- ordered YInSe2.5S0.5 (Cm, No. 8): rVV10 atomic volume 29 A^3/atom
- Cs2AgI (P4/mmm): DFT (r2SCAN) atomic volume 47 A^3/atom
- Ge7Sn3 (Imm2): GFN1-xTB (tight binding) atomic volume 27 A^3/atom
- BaYPd2Ga2 (P-3m1): r²SCAN+SOC atomic volume 23 A^3/atom
- TlSeS (P21/c): DFT (LDA) atomic volume 28 A^3/atom
- Hf2ZrTaN4 (P3m1): r²SCAN+SOC atomic volume 11 A^3/atom
- CoNiZnSn (F-43m): DFT-PBEsol atomic volume 13 A^3/atom
- ordered CaZnSe0.5Te1.5 (Cm, No. 8): DFT (r2SCAN) atomic volume 30 A^3/atom
- LaOH (F-43m, No. 216): HSE12 atomic volume 15 A^3/atom
- NbMoSe3Te (P3m1): r²SCAN+D3(BJ) atomic volume 22 A^3/atom
- LaPt2Mg2 (P4/mmm, No. 123): vdW-DF3-opt2 atomic volume 21 A^3/atom
- Mg6Ag2Pd (P-3m1): r²SCAN+SOC atomic volume 19 A^3/atom
- YZr2N3 (I4/mmm, No. 139): r²SCAN+SOC atomic volume 13 A^3/atom
- Cu7Ag (Fm-3m, No. 225): EAM (force field) atomic volume 13 A^3/atom
- LiAg4F5 (I4/m, No. 87): DFT (r2SCAN) atomic volume 13 A^3/atom
- ZrRhNiIn (F-43m): DFT (r2SCAN) atomic volume 16 A^3/atom
- ordered Hf0.5Ti1.5N (Imma, No. 74): MACE-MPA-0 (machine-learned potential) atomic volume 13 A^3/atom
- TiZrAg (I4mm, No. 107): DFT (r2SCAN) atomic volume 19 A^3/atom
- Y3NiAl5 (P-62m): hybrid DFT (HSE06) atomic volume 20 A^3/atom
- CaRuRhAs2 (I-4m2, No. 119): PET-MAD-S 1.6 (machine-learned potential) atomic volume 19 A^3/atom
- Al2In2N2PAs (Pmm2, No. 25), (100)-plane biaxial strain: +1%: hybrid DFT (HSE06) atomic volume 18 A^3/atom
- BeZn2OTe2 (P63mc, No. 186): PBE0 atomic volume 21 A^3/atom
- LaTi2NiPd (I4mm): hybrid DFT (HSE06) atomic volume 19 A^3/atom
- AgAuZnGeSe4 (I-4): DFT-PBEsol atomic volume 24 A^3/atom